The (0 0 1) surface plane of orthorhombic Fe2Ni (No. 63) (8.5 Å film) was studied in PBEsol, where its total magnetic moment per atom equals 2.01 μB/atom.